Calculated properties

## cadmium telluride (CdTe), gold dopant on a cadmium site (Au_Cd), charge -1, atom: Cd with 4 Te at 2.80 to 2.86 Å, 4.6 Å from the defect
r2SCAN results
ground-state Bader charge of Cd: 0.59 e
Bader charge difference Δq of Cd (defective minus pristine crystal): -0.01 e

## amorphous InGaZnO4 with 6.9 OH per nm², reaction O-WCl4* + H2O → O-WCl3(OH)* + HCl (co-reactant's ligand exchange; following O-H* + WCl5 → O-WCl4* + HCl; the grafted W is bonded to one O and one OH of the surface), 1.16 nm² cell
transition-state theory on rev-vdW-DF2//r²SCAN+rVV10 results
remark: r2SCAN+rVV10 missed its lab check on barriers; a higher saddle may lie on the way; a lower path may exist; one patch of a glass that a learned potential made; the barrier may be largely the molecule's release from another site; the reference surface relaxed to a lower form; the starting fragment isn't quite the equation's
log₁₀ of the rate of crossing the barrier from the gas, per free site, in s⁻¹, at p = 1 Torr and T = 200 °C: -2.1
log₁₀ of the rate of crossing the barrier from the gas, per free site, in s⁻¹, at p = 1 Torr and T = 300 °C: -1.6
log₁₀ of the rate of crossing the barrier from the gas, per free site, in s⁻¹, at p = 1 Torr and T = 400 °C: -1.2
common logarithm of the rate constant in s⁻¹ for the adsorbed reactant to cross the barrier at 100 °C: -3.3
common logarithm of the rate constant in s⁻¹ for the adsorbed reactant to cross the barrier at 200 °C: 0.0
common logarithm of the rate constant in s⁻¹ for the adsorbed reactant to cross the barrier at 300 °C: 2.2

## AlH2(dmap) adsorbed on Al/Cu-terminated η2-CuAl(001) (axes b < c < a), dmap: 1-dimethylamino-2-propoxide
detailed balance with unit sticking on optB88-vdW//rev-vdW-DF2 results
remark: the same calculation in rev-vdW-DF2 missed its lab check on binding energies
log10 k_des(200 °C) in s⁻¹: -9.0
log10 k_des(300 °C) in s⁻¹: -4.2
log10 k_des(400 °C) in s⁻¹: -0.8

## Al3Sc (Pm-3m), free-standing 2.15 nm diameter [111] nanowire, 151 atoms per repeat, as Al113Sc38, 300 K, current along the wire, by projection on atomic spheres
r2SCAN results
remark: the k-mesh may miscount a channel
fraction of the ballistic conductance carried by undercoordinated atoms: 51.0 %

## amorphous In-Zn oxide (In:Zn = 1:3), O atom (bonded to 1 In and 3 Zn; 3.56 Å from the defect) at interstitial H (charge -1; as a hydroxyl; nearest metals Zn at 2.5 Å, Zn at 2.6 Å, Zn at 2.7 Å, Zn at 2.7 Å and In at 2.9 Å)
LAK on r²SCAN geometries results
remark: such values missed their lab check; a learned potential made the glass; it may ionize in a larger cell; metals trap two of the electrons, and in HSE06 such forms are almost never as stable as charge +1; includes a lasting rearrangement of the glass
C_Q(¹⁷O): 2.34 MHz

## amorphous Ga2O3, Ga atom (bonded to 4 O; to 5 O without the defect; 2.05 Å from the defect) at an O vacancy (charge 0; the missing O was bonded to 3 Ga; nearest metals Ga at 1.5 Å, Ga at 1.6 Å, Ga at 2.1 Å, Ga at 3.2 Å and Ga at 3.4 Å)
HSE06 on r²SCAN geometries results
remark: such values missed their lab check; a learned potential made the glass
C_Q(⁷¹Ga): 26.1 MHz

## the reaction CHNH* → CNH* + H* on Si/Ti-terminated Ti5Si3(0001)
r²SCAN+rVV10//rev-vdW-DF2 results
remark: not checked against measurements; run without spin, with rev-vdW-DF2's change with spin added; the program warned about an electronic state; an adsorbed atom has sunk below the surface
ΔE_rxn (species adsorbed separately): -0.93 eV

## Ge vacancy near the SiO2/relaxed Si0.25Ge0.75(001) interface, 3.3 Å into the Si0.25Ge0.75 from interface 2, at a site bonded to 3 Ge + 1 Si
TASK results
remark: one site in one model; one charge is only metastable; a nearby site is lower; a lower state of another sort isn't counted; the same calculation in HSE06 missed its lab check
Fermi level position above the Si0.25Ge0.75 VBM where the stable charge state changes between +1 and 0: -0.37 eV
Fermi level position above the Si0.25Ge0.75 VBM where the stable charge state changes between -2 and -3: 1.12 eV

## bare (0001)-oriented Ru, band of the antisymmetric deformation of CH3 bonded to N (the lower in wavenumber of 2 such; 2 modes per cell) at the reacting site before the step NMe2* → NMe* + CH3* (earlier: NMe2 is adsorbed alone), 1.0 nm² cell
PBEsol results
remark: not checked against measurements
IR intensity per cell with the field normal to the surface: 0.0 km/mol

## an extra C atom in amorphous Ru80P20, in one cell, at the most stable site, with nearby atoms Ru 2.00, Ru 2.01, Ru 2.02, Ru 2.08, Ru 2.10, Ru 2.24 Å away
r2SCAN results
remark: a learned potential made the glass
QTAIM charge on C: -0.81 e
approximate partial volume of C: 5.9 Å^3
max. displacement u_max of the host atoms (reached by Ru): 0.23 Å

## amorphous In-Ga-Zn-O (In:Ga:Zn = 3:1:1), O atom (bonded to 3 In and 1 Zn; 3.50 Å from the defect) at an O vacancy with one H 2.8 Å away (charge -1; as H on metal; the missing O was bonded to 3 In; the metals nearest to the vacant site are In at 1.6 Å, In at 1.8 Å, In at 2.3 Å, In at 3.2 Å and Ga at 3.6 Å)
LAK on r²SCAN geometries results
remark: such values missed their lab check; a learned potential made the glass; it may ionize in a larger cell; metals trap two of the electrons, and in HSE06 such forms are almost never as stable as charge +1
C_Q(¹⁷O): 3.05 MHz

## titanium silicide (TiSi2) (Cmcm, #63), unsupported (110) film with a thickness of 1.82 nm, made, 32 atomic layers, both faces Si-terminated and cut 0.40 Å above the next Si layer
r2SCAN results
DOS at E_F: 0.311 states/(eV atom)

## the aqueous cleavage of the Si-O bond of Si(OH)F2-OSiH3 (a cluster model of SiO2) by acid hydrolysis with H3O⁺, no further explicit waters, etchant at 1 mol/L, associative path
ωB97M-V/C-PCM//B3LYP-D4 results
remark: this method missed its lab check; with so few waters the separated reactants lie too high, so the etchant seems too reactive
Gibbs free energy of the reactant complex relative to the separated reactants at 25 °C: 8.7 kJ mol⁻¹
ΔG‡(TS1) vs. separated reactants (Si–O formation + H transfer, 25 °C): 77.1 kJ mol⁻¹
relative Gibbs energy of the intermediate adduct (25 °C, separated reactants taken as zero): 42.6 kJ mol⁻¹
ΔG_TS2 (Si-O breaking + H transfer, T = 25 °C, relative to the free reactants): 81.3 kJ mol⁻¹
G_rel of the product complex (25 °C, reference: infinitely separated reactants): 30.9 kJ mol⁻¹

## TaAl3 intermetallic (I4/mmm, #139), D022 structure, under a constant hydrostatic tension of 2 GPa, in tension along [100], other stresses relaxed, stress and strain counted from the hydrostatic state
r2SCAN results
remark: not checked against measurements; in r2SCAN an instability sets in before the peak
ideal tensile strength (ITS, first local maximum in true stress): 22.6 GPa
ε_eng at peak tensile stress: 15 %

## zinc-blende InP (F-43m), In on P's site, net spin 0 μB at charge +4 and 1 μB at charge +3
DD-r²SCAN results
remark: one charge is never the lowest (negative U); such values missed their lab check
energy released on relaxing charge state +4 from the equilibrium geometry of charge state +3 to its own: 0.54 eV
energy released on relaxing charge state +3 from the equilibrium geometry of charge state +4 to its own: 0.55 eV

## O* + NH* → N* + OH* on Ir(100)
optB88-vdW//rev-vdW-DF2 results
remark: the same calculation in rev-vdW-DF2 missed its lab check
activation barrier with respect to the separately adsorbed reactants: 0.46 eV

## otherwise H-covered Si(110), band of the Si-H stretch of SiH bonded to three Si (2 modes per cell) beside the reacting site before the step AsH3(g) → AsH2* + H* (at two bonded surface atoms (bare Ge and bare Ge)), 1.3 nm² cell
rev-vdW-DF2 results
remark: not checked against measurements
IR intensity per cell with the field normal to the surface: 25 km/mol

## amorphous In-Ga-Zn-O (In:Ga:Zn = 1:3:6), hydroxyl's O at interstitial H (charge +1)
r²SCAN with half a core hole results
remark: such values missed their lab check; a learned potential made the glass; some sites aren't minima in HSE06; some sites include a lasting rearrangement of the glass
O K-edge onset shift relative to the same atom without the defect, averaged over 31 sites: 2.04 eV
defect-induced shift of the O K-edge XAS onset for the same atom (lowest of 31 sites): 1.04 eV
O K-edge XANES onset shift vs. the same atom without the defect (max of 31 sites): 2.58 eV
site-to-site variation in the shift of the oxygen K-edge onset (1σ, 31 sites): 0.40 eV
chemical shift of the O K-edge NEXAFS onset from the same atom's defect-free value, mean across the 7 sites with 1 Ga and 1 Zn in the first coordination shell: 1.98 eV
chemical shift of the O K-edge NEXAFS onset from the same atom's defect-free value, mean across the 3 sites with 1 Ga and 2 Zn in the first coordination shell: 2.13 eV

## Al3Hf intermetallic (I4/mmm, #139), unsupported (101) film with a thickness of 1.16 nm, made, D022 structure, 13 atomic layers, both faces Al-terminated and cut 0.90 Å above the next Al layer, 300 K, current along [1-1-1]
PBEsol + non-self-consistent spin-orbit coupling on rescaled r²SCAN geometries results
remark: not checked against measurements; partly reconstructed from the ideal cut
G_ball/W: 5.10 G₀/nm
Sharvin conductance per unit cross section G_Sh/A: 0.340 ×10¹⁵ S/m²
per-area ballistic conductance ratio (G/A)/(G/A)_bulk: 0.708
electrical conductivity normalized to the bulk value for the same constant relaxation time: 0.558

## a shorted capacitor of tetragonal (P4mm) PbTiO3 (001) between O-ended IrO2(110) electrodes, 11 cation planes thick, ending in TiO2, rutile IrO2 strained to fit the film, abrupt single-domain model
TASK on r²SCAN+rVV10 geometries results
remark: the same calculation in r2SCAN+rVV10 missed its lab check; an electrode reconstructed; a band edge is near the Fermi level in r2SCAN+rVV10, so carriers may spill into the film; includes any change in the interface's bonding
n-type SBH difference between polarization states (away from minus toward the electrode): 0.58 eV

## isolated Au atom adsorbed at the B-type ledge of Mg(0001) (triangular microfacet geometry)
PBEsol results
remark: the same calculation in r2SCAN+rVV10 missed its lab check on barriers; the adatom is metastable, as it's lower once it enters or rearranges the surface
terrace hopping barrier, upper terrace: 0.032 eV
hopping activation energy along the base of the step: 0.337 eV
hopping barrier for interlayer transport down the step, measured from the upper-edge site: 0.382 eV
ESB for a descending hop (descent transition state relative to terrace transition state): 0.254 eV
step-descent barrier by exchange, from the upper step edge: 0.007 eV
ES barrier for descent by exchange, E_saddle(step) − E_saddle(terrace): -0.122 eV

## OsAl (Pm-3m), free-standing 4.03 nm thick (110) film, 19 atomic layers, 300 K, current along [001]
PBEsol + non-self-consistent spin-orbit coupling on rescaled r²SCAN geometries results
remark: not checked against measurements
ballistic conductance per width G/W at -0.2 eV relative to the Fermi level: 57.2 G₀/nm
ballistic conductance per width G/W at -0.1 eV relative to the Fermi level: 56.1 G₀/nm
ballistic conductance per width G/W at +0.1 eV relative to the Fermi level: 54.0 G₀/nm
ballistic conductance per width G/W at +0.2 eV relative to the Fermi level: 48.9 G₀/nm

## β-Si3N4(0001) with 6.0 OH and 6.0 NH per nm², after adsorbing 0.7 HF per nm², reaction HF(g) → HF(surface, split or whole), 1.50 nm² cell
RPBE//r²SCAN+rVV10 results
remark: not checked against measurements; the starting surface has a lower form
cumulative average reaction energy up to this coverage, starting from zero: -0.70 eV

## an O vacancy with added NH near the interface of GeO2 on Ge(001), 0.4 Å into the amorphous GeO2 from interface 1
HSE06 results
remark: one site in one model; shallow levels aren't counted
defect charge stable across the Ge bandgap: 0.00 e